First-principles data

Mg at the Σ5 (001) twist grain boundary in fcc Cu, substituting on the most compressed Cu site, one solute atom per 0.64 nm² by r²SCAN (remark: this method missed its lab check) -> ΔE_seg (bulk Cu substitutional reference, negative = exothermic segregation) 0.02 eV